Simulation summary

We ran r²SCAN on tetragonal SrMgRuGa2 in P4/mmm and found that its distance between the nearest ruthenium and gallium atoms is 2.41 angstrom, its distance between the nearest magnesium and ruthenium atoms is 2.47 angstrom and its distance between the nearest strontium and magnesium atoms is 3.40 angstrom.
We ran r²SCAN on tetragonal LaNiPdGa2 in P4/nmm and found that its distance between the nearest nickel and gallium atoms is 2.41 angstrom, its distance between the nearest palladium and gallium atoms is 2.54 angstrom and its distance between the nearest lanthanum and nickel atoms is 3.20 angstrom.
We ran r2SCAN+rVV10 on monoclinic SrB2Br8 in C2/c and found that its distance between the nearest boron and bromine atoms is 1.95 angstrom and its distance between the nearest strontium and bromine atoms is 3.09 angstrom.
When monoclinic Sc6ZnP2Se3 in C2/m is calculated with r²SCAN, the distance between the nearest scandium and phosphorus atoms is 2.61 angstrom, the distance between the nearest scandium and zinc atoms is 2.68 angstrom and the distance between the nearest scandium and selenium atoms is 2.71 angstrom.